Calculated properties

beta-Si$_{3}$N$_{4}$, (C$_\text{Si}$–B$_\text{Si}$) defect complex, charge +1, Cs symmetry by PBEsol at r²SCAN's lattice (remark: further local modes may be missing) → mean distance from C to 3 N neighbours (for the defect's C) 1.391 Å, mean distance from B to 4 N neighbours (for the defect's B) 1.572 Å